DFT results

crystal & case & functional & remark & result \\
\hline
OH-terminated amorphous TiO₂ (4.1 OH nm⁻²) & reaction BuPO3H2 → O2P(OH)Bu* + H* (by O-H scission; BuPO3H2 = butylphosphonic acid), slab cell with a surface area of 1.46 nm² & HSE06-D3(BJ)//r2SCAN+rVV10 & r2SCAN+rVV10 missed its lab check on barriers; one patch of a glass that a learned potential made & activation barrier from the adsorbed state 0.39 eV; transition-state level, with the zero of energy at the separated reactants -1.93 eV \\
amorphous Hf2Si2O5N2 & reaction Si-N + H2O → Si-OH + H-N of one molecule with one Si-N bond, at one 1.69 Å bond picked as typical, with the attacked Si bonded to 2 O and 2 N, and the leaving N to 3 Si at angles of 120° and 151° to the bond & r2SCAN on r2SCAN+rVV10 geometries & barely checked against measurements; a learned potential made the glass; other bonds change too; probably about 0.2 eV too low, to judge by coupled cluster on molecules; the search is unsure in glasses with a metal; includes the molecule's move from another atom, where it may react more easily; the attacked bond doesn't fully break & activation barrier ΔE‡ referenced to the molecule's most stable precursor state at the bond 3.04 eV \\
NH₂-covered α-cristobalite SiO₂(101) (4.9 groups per 100 Å²) & reaction N-H* + SiMe3(NMe2) → N-SiMe3* + HNMe2 (first ligand exchange), lateral cell area of 1.63 nm² & rev-vdW-DF2//r2SCAN+rVV10 & r2SCAN+rVV10 missed its lab check on barriers; the surface is metastable, as it has a lower form & activation energy from the adsorbed state 1.25 eV; ΔE‡ measured from the infinitely separated reactants 0.67 eV; Ea,rev (from adsorbed products) 1.41 eV; max(Ej − Ei) over all states i and later states j of the reaction path, including the desorbed state 1.25 eV \\
H-covered 3C-SiC(001)-2×1 & reaction CH3(g) + H* → CH4(g) (abstraction by a radical) at a surface Si atom, lateral cell area of 1.52 nm² & RPBE//r2SCAN+rVV10 & r2SCAN+rVV10 missed its lab check on barriers & activation energy from the adsorbed state 0.12 eV; ΔE‡ measured from the infinitely separated reactants 0.20 eV; Ea,rev (from adsorbed products) 1.28 eV; max(Ej − Ei) over all states i and later states j of the reaction path, including the desorbed state 0.20 eV \\
β-Si3N4(0001) with 6.0 OH and 6.0 NH per nm² & etch step (*N)2(*NH)SiF + HF(g) + NH3(g) → (*N)(*NH)SiF2 + *NH + NH3(g) (HF breaking the Si-N back bond (to *N), with NH3 as the proton's relay), 1.50 nm² cell & RPBE//r2SCAN+rVV10 & r2SCAN+rVV10 missed its lab check on barriers; the surface is metastable, as it has a lower form & activation energy from the adsorbed state 1.32 eV; transition-state energy minus the sum of the isolated reactant energies 0.56 eV; Ea,rev (from adsorbed products) -0.01 eV \\
Ge(100)-(2×1):H with one H per dimer atom & etch step (*Ge)2(*GeH)GeH + HF(g) → (*Ge)(*GeH)GeHF + *GeH (HF breaking the Ge-Ge back bond), 1.28 nm² slab model & rev-vdW-DF2//r2SCAN+rVV10 & r2SCAN+rVV10 missed its lab check on barriers & activation energy from the adsorbed state 1.58 eV; transition-state energy minus the sum of the isolated reactant energies 1.37 eV; backward activation energy Ea,b 0.97 eV \\
aminated monoclinic HfO₂(001) with 3.8 × 10¹⁴ cm⁻² bridging NH₂ and 3.8 × 10¹⁴ cm⁻² bridging OH & reaction O-H* + SiMe3(NMe2) → O-SiMe3* + HNMe2 (SiMe3(NMe2) = (dimethylamino)trimethylsilane), slab cell with a surface area of 1.06 nm² & HSE06-D3(BJ)//r2SCAN+rVV10 & r2SCAN+rVV10 missed its lab check on barriers; a lower path may exist; the slab has a lower form & activation barrier from the adsorbed state 2.20 eV; transition-state level, with the zero of energy at the separated reactants 1.34 eV \\
amorphous Al2O3 with 7.2 OH per nm² & reaction Ru(tmm)(CO)3 → Ru(tmm)(CO)2* + CO (Ru(tmm)(CO)3 = tricarbonyl(trimethylenemethane)ruthenium), 1.11 nm² cell & ωB97M-V//r2SCAN+rVV10 & r2SCAN+rVV10 missed its lab check on barriers; a lower path may exist; one patch of a glass that a learned potential made; the slab has a lower form & activation barrier from the adsorbed state 1.51 eV; transition-state level, with the zero of energy at the separated reactants 0.70 eV \\
bare Ru(0001) surface & reaction ZnEt2 → ZnEt* + Et* (dissociative adsorption), lateral cell area of 1.01 nm² & r2SCAN+rVV10 & this method missed its lab check on barriers; no saddle was found & E_act, measured from the start of the reaction coordinate 0.00 eV \\
pristine TiN(100) & reaction HfCp(NMe2)3 → Hf(C5H5)(NMe2)2* + NMe2* (HfCp(NMe2)3 = (cyclopentadienyl)tris(dimethylamido)hafnium), slab cell with a surface area of 1.16 nm² & r2SCAN+rVV10 & this method missed its lab check on barriers; a higher saddle may lie on the way; crowded by its periodic images & activation barrier from the adsorbed state 0.88 eV; transition-state level, with the zero of energy at the separated reactants -1.24 eV \\
InP(001) 2×2 surface under H coverage & reaction Ga(CH3)3(g) + H* → Ga(CH3)2* + CH4(g) (exchange with a surface group; the molecule's C atom bonds to the surface group's H atom, and the rest of the molecule stays on the surface) at a surface P atom, one hydrogen bonded to each dimer, in-plane cell area 1.39 nm² & ωB97M-V//r2SCAN+rVV10 & not checked against measurements & activation energy from the adsorbed state 1.27 eV; ΔE‡ measured from the infinitely separated reactants 0.32 eV; Ea,rev (from adsorbed products) 1.52 eV \\
clean Ge(001)-(2×1) apart from the reaction site & reaction H* + H* → H2(g) (recombinative desorption) at the two atoms of one dimer (Ge-H and Sn-H), lateral cell area of 2.56 nm² & RPBE//r2SCAN+rVV10 & r2SCAN+rVV10 missed its lab check on barriers; the surface rearranged as it relaxed & activation energy 1.32 eV; Ea,rev (from adsorbed products) 0.98 eV \\
Si(111), with one H on each top Si atom & etch step (*Si)SiBr3 + H2O(g) → *SiH + SiBr3(OH)(g) (H2O breaking the last Si-Si back bond), 1.15 nm² cell & HSE06-D3(BJ)//r2SCAN+rVV10 with a ωB97M-V cluster correction & r2SCAN+rVV10 missed its lab check on barriers & activation energy from the adsorbed state 1.98 eV; transition-state energy minus the sum of the isolated reactant energies 1.80 eV; Ea,rev (from adsorbed products) 2.65 eV; max(E_later − E_earlier) over all pairs of states on the reaction pathway, desorption included 1.98 eV \\
amorphous Si2N2O with 1.7 NH2, 3.4 OH and 3.4 NH per nm² & etch step (*NH)2(*O)Si(OH) + HF(g) → (*NH)(*O)SiF(OH) + *NH2 (HF breaking the Si-N back bond, with a neighbouring group of the surface as the proton's relay), at the Si that starts bonded to O at 1.62, O at 1.66, N at 1.70 and N at 1.73 Å, whose 1.70 Å bond breaks, 1.18 nm² cell & HSE06-D3(BJ)//r2SCAN+rVV10 & r2SCAN+rVV10 missed its lab check on barriers; a higher saddle may lie on the way; its edge-sharing tetrahedra may be unusually reactive; one patch of a glass that a learned potential made; one site of one small amorphous model; the surface is metastable, as it has a lower form & activation energy from the adsorbed state 1.63 eV; transition-state energy minus the sum of the isolated reactant energies 0.81 eV; reverse barrier height (from an intermediate state) 0.73 eV; overall activation barrier ΔE‡ (largest uphill difference between any state and a subsequent one) 1.63 eV \\
bare Cu(111) surface & reaction RuO4 → RuO4* (between the inhibitors) at a full inhibitor layer of butylamine (bound by BuNH2 → C4H10N* + ½ H2; 6.1 per nm²), slab cell with a surface area of 1.48 nm² & rev-vdW-DF2//r2SCAN+rVV10 & not checked against measurements; the adsorbed precursor is ionized, so this holds only at about one per cell; the top may be a constrained point on the way into the layer & activation barrier from the adsorbed state 1.77 eV \\
AlN(0001) with a mixed 3:1 NH₂:NH₃ termination, one group on every top Al atom & reaction N-H* + RuCp2 → N-Ru(C5H5)* + CpH (RuCp2 = bis(cyclopentadienyl)ruthenium), slab cell with a surface area of 1.00 nm² & optB88-vdW//r2SCAN+rVV10 & r2SCAN+rVV10 missed its lab check on barriers; the polar slab has an unscreened field & activation barrier from the adsorbed state 3.47 eV; transition-state level, with the zero of energy at the separated reactants 2.82 eV \\